DFT results

Calculations on Mg2Sn3ZnO6 in Pm with r2SCAN+rVV10 yield an onset of strong absorption (10 per μm) of 2.144 eV, a reflectance at 589 nm of 25.44 %, a refractive index at 589 nm of 2.981, an extinction coefficient at 589 nm of 0.381, a refractive index at 193 nm of 1.796 and an extinction coefficient at 193 nm of 1.347.

With DFT-r2SCAN, we obtain for tetragonal ordered MgSn0.5Si0.5As2 in I-4 an onset of strong absorption (10 per μm) of 2.187 eV, a reflectance at 589 nm of 36.01 %, a refractive index at 589 nm of 3.973, an extinction coefficient at 589 nm of 0.320, a refractive index at 193 nm of 1.513 and an extinction coefficient at 193 nm of 2.342.

With DFT-r2SCAN, we obtain for MgC2 in P42/mnm (+1.6% biaxial strain in the (001) plane, other dimensions held) an onset of strong absorption (10 per μm) of 4.962 eV, a reflectance at 589 nm of 13.09 %, a refractive index at 589 nm of 2.134, an extinction coefficient at 589 nm of 0.000, a refractive index at 193 nm of 2.875 and an extinction coefficient at 193 nm of 1.901.

With HSEsol, we obtain for monoclinic ordered Ag2HfSe2.5S0.5 in Pm an onset of strong absorption (10 per μm) of 2.304 eV, a reflectance at 589 nm of 31.39 %, a refractive index at 589 nm of 3.528, an extinction coefficient at 589 nm of 0.258, a refractive index at 193 nm of 1.929 and an extinction coefficient at 193 nm of 1.616.

Calculations on orthorhombic lithium aluminum diselenide in Fdd2 with SCAN yield an onset of strong absorption (10 per μm) of 4.438 eV, a reflectance at 589 nm of 15.77 %, a refractive index at 589 nm of 2.317, an extinction coefficient at 589 nm of 0.000, a refractive index at 193 nm of 2.473 and an extinction coefficient at 193 nm of 2.027.

Calculations on orthorhombic YMoN3 in Ama2 with DFT-HSE06 yield an onset of strong absorption (10 per μm) of 2.894 eV, a reflectance at 589 nm of 24.79 %, a refractive index at 589 nm of 2.983, an extinction coefficient at 589 nm of 0.000, a refractive index at 193 nm of 2.438 and an extinction coefficient at 193 nm of 1.742.

With mTASK, we obtain for orthorhombic ordered In0.25Al0.75As0.75P0.25 in Amm2 (sheared by +1.5% between the [100] and [001] axes) an onset of strong absorption (10 per μm) of 3.649 eV, a reflectance at 589 nm of 21.89 %, a refractive index at 589 nm of 2.758, an extinction coefficient at 589 nm of 0.000, a refractive index at 193 nm of 2.320 and an extinction coefficient at 193 nm of 2.709.

Calculations on monoclinic MgAg2GeSe4 in C2 with MS1 yield an onset of strong absorption (10 per μm) of 1.901 eV, a reflectance at 589 nm of 31.31 %, a refractive index at 589 nm of 3.124, an extinction coefficient at 589 nm of 1.088, a refractive index at 193 nm of 2.372 and an extinction coefficient at 193 nm of 1.740.

With TASK, we obtain for PbAl2ZrO6 in Amm2 an onset of strong absorption (10 per μm) of 5.507 eV, a reflectance at 589 nm of 11.42 %, a refractive index at 589 nm of 2.021, an extinction coefficient at 589 nm of 0.000, a refractive index at 193 nm of 2.722 and an extinction coefficient at 193 nm of 0.738.

Calculations on trigonal Zr2PtS6 in P-31m (+2% biaxial strain parallel to (0001)) with r2SCAN+D3(BJ) yield an onset of strong absorption (10 per μm) of 1.780 eV, a reflectance at 589 nm of 41.14 %, a refractive index at 589 nm of 3.920, an extinction coefficient at 589 nm of 1.560, a refractive index at 193 nm of 1.742 and an extinction coefficient at 193 nm of 1.631.

Calculations on HP-clinoenstatite magnesium metasilicate (+2% biaxial strain parallel to (100)) with DFT-PBEsol (remark: doubtful) yield an onset of strong absorption (10 per μm) of 6.213 eV.

With HSE06+D3, we obtain for monoclinic bismuth selenide chloride in P21/m an onset of strong absorption (10 per μm) of 3.338 eV, a reflectance at 589 nm of 22.52 %, a refractive index at 589 nm of 2.806, an extinction coefficient at 589 nm of 0.000, a refractive index at 193 nm of 1.337 and an extinction coefficient at 193 nm of 2.593.

With mBEEF, we obtain for stillwellite-type lead borophosphate (+2.4% biaxial strain parallel to (10-10)) an onset of strong absorption (10 per μm) of 5.406 eV, a reflectance at 589 nm of 9.086 %, a refractive index at 589 nm of 1.863, an extinction coefficient at 589 nm of 0.000, a refractive index at 193 nm of 2.444 and an extinction coefficient at 193 nm of 0.466.

Calculations on MgZn7S7Se in P3m1 with DFT-r2SCAN yield an onset of strong absorption (10 per μm) of 4.021 eV, a reflectance at 589 nm of 17.96 %, a refractive index at 589 nm of 2.471, an extinction coefficient at 589 nm of 0.000, a refractive index at 193 nm of 3.015 and an extinction coefficient at 193 nm of 2.002.

Calculations on CaSnN2 in P4/nmm (on the lattice of CaZrN2) with MGGAC yield an onset of strong absorption (10 per μm) of 3.053 eV, a reflectance at 589 nm of 19.34 %, a refractive index at 589 nm of 2.563, an extinction coefficient at 589 nm of 0.118, a refractive index at 193 nm of 2.180 and an extinction coefficient at 193 nm of 1.371.

With DSH, we obtain for orthorhombic stannous oxide in Pca21 an onset of strong absorption (10 per μm) of 3.554 eV, a reflectance at 589 nm of 19.52 %, a refractive index at 589 nm of 2.583, an extinction coefficient at 589 nm of 0.000, a refractive index at 193 nm of 1.718 and an extinction coefficient at 193 nm of 1.327. When SnO (P4/nmm) is measured, the refractive index is 2.78 (at 589 nm).

With TASK, we obtain for tetragonal KSrAs in P4/nmm (with the lattice vectors of KSrSb) an onset of strong absorption (10 per μm) of 3.302 eV, a reflectance at 589 nm of 13.68 %, a refractive index at 589 nm of 2.174, an extinction coefficient at 589 nm of 0.000, a refractive index at 193 nm of 1.104 and an extinction coefficient at 193 nm of 1.194.

Calculations on CuAu-ordered copper indium disulfide with DFT-HSE06 yield an onset of strong absorption (10 per μm) of 2.785 eV, a reflectance at 589 nm of 20.72 %, a refractive index at 589 nm of 2.655, an extinction coefficient at 589 nm of 0.187, a refractive index at 193 nm of 2.402 and an extinction coefficient at 193 nm of 1.413. As measured, CuInS2 (chalcopyrite, I-42d) has a refractive index of 2.6.

Calculations on Sc4Si3GeO14 in R-3m with DFT-HSE06 yield an onset of strong absorption (10 per μm) of 6.549 eV, a reflectance at 589 nm of 9.956 %, a refractive index at 589 nm of 1.922, an extinction coefficient at 589 nm of 0.000, a refractive index at 193 nm of 2.440 and an extinction coefficient at 193 nm of 0.110.

Calculations on BaBi2PdO5 in P4/mbm with DFT-PBEsol yield an onset of strong absorption (10 per μm) of 1.647 eV, a reflectance at 589 nm of 32.17 %, a refractive index at 589 nm of 3.062, an extinction coefficient at 589 nm of 1.247, a refractive index at 193 nm of 1.720 and an extinction coefficient at 193 nm of 1.583.

Calculations on rhombohedral CaBi2TiO6 in R3 with GW (G0W0@HSE06) yield an onset of strong absorption (10 per μm) of 4.283 eV, a reflectance at 589 nm of 16.65 %, a refractive index at 589 nm of 2.379, an extinction coefficient at 589 nm of 0.000, a refractive index at 193 nm of 2.472 and an extinction coefficient at 193 nm of 1.506.

With DFT-r2SCAN, we obtain for monoclinic Cs2PbZn2S4 in C2/m (+0.8% biaxial strain parallel to (001)) an onset of strong absorption (10 per μm) of 3.341 eV, a reflectance at 589 nm of 19.05 %, a refractive index at 589 nm of 2.549, an extinction coefficient at 589 nm of 0.001, a refractive index at 193 nm of 1.747 and an extinction coefficient at 193 nm of 1.232.

Calculations on triclinic SrAg2SnS3Se in P1 with optPBE-vdW yield an onset of strong absorption (10 per μm) of 2.072 eV, a reflectance at 589 nm of 29.57 %, a refractive index at 589 nm of 3.302, an extinction coefficient at 589 nm of 0.496, a refractive index at 193 nm of 1.831 and an extinction coefficient at 193 nm of 1.954.

With DFT-PBEsol, we obtain for MgCd2HgS4 in I-42m an onset of strong absorption (10 per μm) of 2.609 eV, a reflectance at 589 nm of 22.36 %, a refractive index at 589 nm of 2.760, an extinction coefficient at 589 nm of 0.284, a refractive index at 193 nm of 2.112 and an extinction coefficient at 193 nm of 1.517.